{"formula": "(100)-oriented tetragonal SrCu2As2 surface", "sg": "P4/nmm", "case": "10.6 Å film", "xc": "PBEsol", "surface energy [J/m2]": 0.84}
{"formula": "tetragonal SrScSb", "sg": "P4/nmm", "case": "neutral Sr self-interstitial, 24-atom cell, from the pure elements", "xc": "optB88-vdW", "remark": "doubtful: it includes the strain energy of another functional's geometry", "formation energy [eV]": 3.27}